Computed values

Calculations on WNiRhIr [I-4m2, tetragonal] with r²SCAN yield a W 5d partial density of states at the Fermi level per eV per W atom of 0.46, a Ni 3d partial density of states at the Fermi level per eV per Ni atom of 1.20, a Rh 4d partial density of states at the Fermi level per eV per Rh atom of 0.68 and an Ir 5d partial density of states at the Fermi level per eV per Ir atom of 0.63.

With r²SCAN, we obtain for Y4PdPt3 [Pm, monoclinic] an Y 4d partial density of states at the Fermi level per eV per Y atom of 0.75, a Pd 4d partial density of states at the Fermi level per eV per Pd atom of 0.096 and a Pt 5d partial density of states at the Fermi level per eV per Pt atom of 0.11.

Calculations on Fe5CuAl6 [Cmmm] with r²SCAN yield a Fe 3d partial density of states at the Fermi level per eV per Fe atom of 0.48, a Cu 3d partial density of states at the Fermi level per eV per Cu atom of 0.041 and an Al 3p partial density of states at the Fermi level per eV per Al atom of 0.095.

With r²SCAN, we obtain for Ba2PtIrN2 [Pmmm, orthorhombic] a Ba 5d partial density of states at the Fermi level per eV per Ba atom of 0.18, a Pt 5d partial density of states at the Fermi level per eV per Pt atom of 0.33, an Ir 5d partial density of states at the Fermi level per eV per Ir atom of 0.40 and a N 2p partial density of states at the Fermi level per eV per N atom of 0.25.

With r²SCAN, we obtain for ScRu6P4 [P-6m2, hexagonal] a Sc 3d partial density of states at the Fermi level per eV per Sc atom of 0.29, a Ru 4d partial density of states at the Fermi level per eV per Ru atom of 0.50 and a P 3p partial density of states at the Fermi level per eV per P atom of 0.13.

Calculations on MgTi [P4/nmm, tetragonal] with r²SCAN yield a Ti 3d partial density of states at the Fermi level per eV per Ti atom of 0.77.

With r²SCAN, we obtain for ScMgRhIr [F-43m] a Sc 3d partial density of states at the Fermi level per eV per Sc atom of 0.33, a Rh 4d partial density of states at the Fermi level per eV per Rh atom of 0.36 and an Ir 5d partial density of states at the Fermi level per eV per Ir atom of 0.34.

Calculations on Pd3Bi2Sb [Cmcm] with r²SCAN yield a Pd 4d partial density of states at the Fermi level per eV per Pd atom of 0.26, a Bi 6s partial density of states at the Fermi level per eV per Bi atom of 0.063, a Bi 6p partial density of states at the Fermi level per eV per Bi atom of 0.51, a Sb 5s partial density of states at the Fermi level per eV per Sb atom of 0.074 and a Sb 5p partial density of states at the Fermi level per eV per Sb atom of 0.49.